Calculated properties

compound & symmetry & case & theory & remark & result \\
\hline
Na$_{5}$InF$_{8}$ & R$\bar{3}$m, No. 166 & started as R-3m & hybrid DFT (HSE06) & - & cell volume per atom 15.1 Å³/atom \\
La$_{3}$In$_{4}$Ge$_{2}$ & C2/m, No. 12 & - & r2SCAN+SOC & - & cell volume per atom 27.9 Å³/atom \\
NpFe$_{2}$Si$_{2}$ & I4/mmm, No. 139 & +4.5% biaxial strain in the (001) plane & DFT (r2SCAN) & doubtful: the cell isn't fully relaxed & cell volume per atom 16.9 Å³/atom \\
TiCoIrAl & P4$_{2}$22, No. 93 & - & DFT (r2SCAN) & - & bulk elastic modulus 200 GPa \\
Pt$_{7}$Ge & Fm$\bar{3}$m, No. 225 & +2% uniaxial strain along [110], other dimensions held & DFT (PBEsol) & - & DOS near E$_{F}$ (about ±0.2 eV) 1.100 states/eV per atom; strain energy 4.845 meV atom⁻¹; tension-positive uniaxial stress 6.005 GPa \\
Rb$_{2}$MnFeC$_{6}$N$_{6}$ & Fm$\bar{3}$m, No. 225 & +1% uniaxial strain along [111] & DFT (r2SCAN) & - & cell volume per atom 15.6 Å³/atom \\
SrNiSe3 & P63mc & - & DFT (r2SCAN) & doubtful & cell parameter along the c axis 6.217 Å \\
Ta$_{4}$PdCu & P4/mmm, No. 123 & - & BLYP & doubtful & DOS near E$_{F}$ (about ±0.2 eV) 0.994 states/eV per atom \\
Nb$_{3}$Co$_{2}$Cu & P4/mmm, No. 123 & - & hybrid DFT (HSE06) & - & DOS near E$_{F}$ (about ±0.2 eV) 0.646 states/eV per atom \\
C$_{2}$H$_{4}$FNS & P$\bar{1}$, No. 2 & at 1 GPa & rSCAN & - & calculated lowest direct band-gap energy E$_{dir}$ 3.263 eV \\
Ir$_{2}$PtAl$_{3}$ & Cmmm, No. 65 & - & r2SCAN+rVV10 & - & formation energy from the elements -0.99 eV per atom \\
Cr$_{2}$Mo$_{5}$ & C2/m, No. 12 & - & MACE-MPA-0 (machine-learned potential) & - & Hill-averaged shear modulus G$_{H}$ 104.7 GPa; isotropic Young's modulus in the Voigt–Reuss–Hill (VRH) scheme 279.5 GPa; Poisson's ratio from the Hill-averaged bulk and shear moduli 0.335; aggregate compressional wave velocity V$_{P}$ 6.686 km/s; transverse acoustic velocity v$_{T}$ in polycrystalline form 3.328 km/s; elastic-constant Debye temperature T$_{D}$ 454.3 K \\
SrCaN4 & C2 & - & DFT (PBEsol) & - & cell volume per atom 13.7 Å³/atom \\
Mn$_{2}$GeBr$_{6}$ & P$\bar{3}$1m, No. 162 & - & rev-vdW-DF2 & - & total magnetic moment per atom 1.11 μB per atom \\
Fr$_{4}$ZnP$_{2}$ & R$\bar{3}$m, No. 166 & on the lattice of Fr4CdP2 & PET-MAD-S 1.6 (machine-learned potential) & - & Hill-averaged shear modulus G$_{H}$ 4.23 GPa; isotropic Young's modulus in the Voigt–Reuss–Hill (VRH) scheme 11.65 GPa; elastic stiffness constant C$_{11}$ 22.41 GPa; elastic stiffness constant C$_{12}$ 12.40 GPa; elastic stiffness constant C$_{13}$ 10.68 GPa; elastic stiffness constant C$_{33}$ 29.49 GPa \\
BeMg$_{2}$Te$_{3}$ & Cmc2$_{1}$, No. 36 & - & PBEsol+D3 & - & calculated lowest direct band-gap energy E$_{dir}$ 2.442 eV \\
ordered InP$_{0.2}$As$_{0.8}$ & I4/mmm, No. 139 & - & r2SCAN-L & - & DOS near E$_{F}$ (about ±0.2 eV) 0.543 states/eV per atom \\
NaPbSeF & P4/nmm, No. 129 & - & DFT (PBEsol) & doubtful & harmonic mean of the directional hole effective masses 0.951 m_0 \\
MoAlO2 & R-3m & - & DFT (PBEsol) & - & cell volume per atom 10.9 Å³/atom \\
CuPN$_{2}$ & I$\bar{4}$2d, No. 122 & +0.8% biaxial strain in the (100) plane & GLLB-SC & - & m$_{e}$* 0.42 m_0 \\
Al$_{2}$SSe$_{2}$ & Cc, No. 9 & on the lattice of Ga2SSe2 & PET-OMat-S (machine-learned potential) & - & Hill-averaged shear modulus G$_{H}$ 21.06 GPa; isotropic Young's modulus in the Voigt–Reuss–Hill (VRH) scheme 49.50 GPa; Poisson's ratio from the Hill-averaged bulk and shear moduli 0.175; aggregate compressional wave velocity V$_{P}$ 4.094 km/s; transverse acoustic velocity v$_{T}$ in polycrystalline form 2.569 km/s; elastic-constant Debye temperature T$_{D}$ 286.5 K \\
CaCuOTe & P4/nmm, No. 129 & - & PBEsol+D3(BJ) & doubtful & DOS near E$_{F}$ (about ±0.2 eV) 0.711 states/eV per atom \\
FeGaAl & Pmmm, No. 47 & - & WC & - & DOS near E$_{F}$ (about ±0.2 eV) 0.716 states/eV per atom; mean Fermi speed 3.805 10⁵ m/s; maximum atom-resolved spin moment 0.000 μ_B \\
MgSc2SnN4 & Pmm2 & - & RPA@r2SCAN & - & formation energy from the elements -1.14 eV per atom \\
C$_{7}$H$_{5}$NS$_{5}$ & P$\bar{1}$, No. 2 & - & rVV10 & - & calculated lowest direct band-gap energy E$_{dir}$ 1.067 eV \\
Sc6O6SeS2 & P-31m & - & hybrid DFT (HSE06) & - & calculated electronic band gap 2.86 eV \\
NaGaCr$_{2}$O$_{8}$ & C2/m, No. 12 & +3.6% biaxial strain in the (100) plane, other dimensions held & hybrid DFT (HSE06) & - & nearest-neighbor distance averaged over all atoms 1.725 Å; smallest first-neighbour distance of gallium 1.957 Å; longest Ga–X distance (X = first-shell neighbor) 2.010 Å \\
Na$_{2}$CdBr$_{4}$ & Cmmm, No. 65 & -2.25% uniaxial strain along [001] & hybrid DFT (HSE06) & - & calculated lowest direct band-gap energy E$_{dir}$ 4.379 eV; median optical transition energy 9.523 eV; strain energy 1.827 meV atom⁻¹; tension-positive uniaxial stress -0.733 GPa \\
MoRu$_{4}$Al$_{3}$ & Pmmm, No. 47 & - & DFT (r2SCAN) & doubtful & ΔE vs. I4/mmm order 7.066 meV atom⁻¹ \\
MnNi5Fe2 & I4/mmm & - & PBEsol+DMFT & - & calculated electronic band gap 0.00 eV \\
Ge2Sn3C3 & Pm & +0.75% uniaxial strain along [100] & DFT (PBEsol) & - & cell volume per atom 17.7 Å³/atom \\
In$_{2}$SnI$_{6}$ & R3, No. 146 & - & SevenNet-0+D3(BJ) (machine-learned potential) & - & cell volume per atom 41.4 Å³/atom \\